Calculated properties

the gas-phase reaction Ba(acnac)2 → Ba(acnac) + acnac (acnac: 4-methylamino-3-penten-2-onato) was studied in PBE0-D3(BJ), where its Ba-N bond length to the leaving ligand in the reactant equals 2.632 angstrom, its Ba-O bond length to the leaving ligand in the reactant equals 2.501 angstrom, its total Wiberg-Mayer bond order to the leaving ligand equals 0.30, its q_Bader(LG), reactant (LG = leaving group) equals -0.82 e and its electronic dissociation energy to unrelaxed fragments equals 469 kJ/mol.